DFT results

Formula & Symmetry & Theory & Remark & Result \\
\hline
MgPt$_4$P$_6$ (magnesium platinum phosphide) & C2/c & DFT-r2SCAN & - & Fermi-level DOS projected onto Pt 5d orbitals (per eV per Pt atom) 0.029; Fermi-level DOS projected onto P 3p orbitals (per eV per P atom) 0.084 \\
Ag$_2$AuAsTe$_4$ & P2/m & r2SCAN+rVV10 & - & bare conduction-electron plasma energy E$_p$ 2.92 eV; minimum principal-axis bare plasma energy ħω_p,min 2.14 eV; lowest plasmon energy ħω_pl 16.07 eV; −ε$_1$/ε$_2$ at 633 nm 0.23; opaque-surface solar absorptance α$_{sol}$ 34 %; luminous transmittance of a 10 nm thick film 13 % \\
Y-Pt-Zn compound YPt$_3$Zn$_2$ & P6$_3$/mmc & DFT-r2SCAN & - & shear elastic modulus 45.1 GPa; Young's modulus E 123 GPa; Poisson's ratio σ 0.36; mass density 13.2 g/cm^3; bulk modulus under hydrostatic loading 146 GPa; universal anisotropy index A^U 0.13 \\
C$_9$H$_{16}$N$_3$O$_2$P & P2$_1$ & r2SCAN+rVV10 & - & n(C 2p) per atom summed over filled states 2.8; occupied C 2p band center relative to the valence band maximum -5.70 eV; n(H 1s) per atom summed over filled states 0.6; occupied H 1s band center relative to the valence band maximum -5.56 eV; n(P 3p) per atom summed over filled states 2.8; occupied P 3p band center relative to the valence band maximum -2.36 eV \\
Ni2ScAsO6 & R3 & r2SCAN+U & - & stiffness coefficient c$_{15}$ -11.8 GPa \\
AlSnSe2 & I4/mcm & r2SCAN+rVV10 & - & wavelength of the reflectance dip 560 nm; R at the reflectance dip 25 % \\
Ba2YO3Br & P4/nmm & r2SCAN shifted to the HSE06 gap & - & long-wavelength index of refraction 1.90; optical permittivity ε$_{opt}$ 3.59; real refractive index (589 nm) 1.93; long-wavelength Δn 0.037; birefringence Δn at 589 nm 0.040; V-number 39 \\
Nb-Pt-Zn compound NbPt$_{12}$Zn$_3$ & P4/mmm & DFT-r2SCAN & - & intensity reflection coefficient at 450 nm 60 %; intensity reflection coefficient at 550 nm 65 %; intensity reflection coefficient at 633 nm 66 %; intensity reflection coefficient at 650 nm 66 % \\
Ti$_5$CN$_4$ & Immm & DFT-r2SCAN & metallic, and in good metals electrons carry most of the heat & electronic thermal conductivity from the Wiedemann–Franz law at 300 K 41 W/(m K); Pugh's ratio B/G 1.41; longitudinal wave velocity 10.3 km/s; speed of sound (transverse waves) 6.23 km/s; Debye sound velocity v$_D$ 6.89 km/s; Debye temperature 965 K; κ$_{ph}$,min 2.8 W/(m K) \\
BaTi11O20 & P-1 & r2SCAN+U & - & shear elastic modulus 80.4 GPa; Young's modulus E 206 GPa; Poisson's ratio σ 0.28; mass density 4.53 g/cm^3; bulk modulus under hydrostatic loading 156 GPa; universal anisotropy index A^U 0.18 \\
Sr$_4$Fe$_3$RuO$_{12}$ (strontium iron ruthenium oxide) & P4/mmm & r2SCAN+U & - & mass density 5.73 g/cm^3 \\
BaCuSbTe$_3$ & P2$_1$/m & r2SCAN+SOC & - & spin splitting of the valence band 0.00 meV; valence-band linear Rashba/Dresselhaus spin-splitting coefficient 0.00 eV Å; magnitude of the conduction-band spin splitting 0.00 meV; conduction-band spin-splitting coefficient α 0.00 eV Å \\